First-principles data

r2SCAN gives hexagonal CaBeF4 in P6_222 a formation enthalpy of -3.86 eV per atom.
r2SCAN gives KHgF3 in Pmma a formation enthalpy of -2.18 eV per atom.